Simulation summary

r²SCAN+D3(BJ) predicts that C6H10INO2 (P-1) (at 8 GPa) has a hole mass (harmonic mean over directions) of 1.978 m_e. PET-OMAD-S (machine-learned potential) predicts that In2AlP3 (C2/m, No. 12) ((001)-plane biaxial strain: +0.75%) has a volume of 19.4 Å³ per atom. hybrid DFT (HSE06) gives Ir4ZnGa3 (R-3m, No. 166) a computed band gap of 0.00 eV. DFT (r2SCAN) gives Ni2AuSn4 (R-3m, No. 166) (+3.6% biaxial strain parallel to (11-20), zero out-of-plane strain) a mean distance to the nearest neighbour of 2.692 Å, a shortest distance from Au to its first shell of neighbours of 2.742 Å and a longest distance from Au to its first shell of neighbours of 2.955 Å.